{"formula": "Ti3ZrBi2P2", "sg": "P3m1, No. 156", "case": "P3m1 site ordering, fraction of unlike pairs = 27%", "xc": "WC", "density of states N(E) averaged over approximately E_F ± 0.4 eV [states/eV per atom]": 0.529}
{"formula": "Ba4Sr6PdPt", "sg": "Pmmm, No. 47", "xc": "BEEF-vdW", "density of states N(E) averaged over approximately E_F ± 0.4 eV [states/eV per atom]": 1.027}
{"formula": "ScAg2O4", "sg": "I4_1/a, No. 88", "xc": "DFT-PBEsol", "remark": "doubtful: a missing or small moment may come from starting with too little spin, or none", "density of states N(E) averaged over approximately E_F ± 0.4 eV [states/eV per atom]": 0.502}
{"formula": "TiZrN2", "sg": "C2/m, No. 12", "case": "[010] axis strained uniaxially by +0.8%", "xc": "DFT-PBEsol", "density of states N(E) averaged over approximately E_F ± 0.4 eV [states/eV per atom]": 0.385, "energy relative to the unstrained structure [meV per atom]": 0.780, "axial stress under uniaxial loading (tensile positive) [GPa]": 3.015}
{"formula": "Ta4MoSSe9", "sg": "R3m, No. 160", "case": "+2.4% (0001) biaxial strain, out-of-plane dimension fixed", "xc": "r2SCAN+rVV10", "density of states N(E) averaged over approximately E_F ± 0.4 eV [states/eV per atom]": 0.533, "energy relative to the unstrained structure [meV per atom]": 17.30, "average in-plane stress (σ_xx + σ_yy)/2 (tensile > 0) [GPa]": 5.100}
{"formula": "Nb3VAu2", "sg": "P1, No. 1", "xc": "DFT-PBEsol", "density of states N(E) averaged over approximately E_F ± 0.4 eV [states/eV per atom]": 0.713, "energy relative to the Amm2 ordering [meV per atom]": 8.045}
{"formula": "Ga2Al6P6BiSb", "sg": "Cm, No. 8", "xc": "rSCAN", "remark": "doubtful: the average over energy may be far from the value at the Fermi level itself, and can even change the other way", "density of states N(E) averaged over approximately E_F ± 0.4 eV [states/eV per atom]": 0.077}
{"formula": "Ga5AlN3As3", "sg": "P3m1, No. 156", "case": "+2.4% (0001) biaxial strain", "xc": "BEEF-vdW", "density of states N(E) averaged over approximately E_F ± 0.4 eV [states/eV per atom]": 0.104}